Simulation summary

[r2SCAN+rVV10] RbBiS2 [R-3m], at 300 K: cubic force at classical thermal amplitudes (% of harmonic) = 22, 100 × τ_4ph⁻¹/τ_total⁻¹ for heat-carrying modes = 16, tunnelling contribution as a percentage of thermal conductivity = 11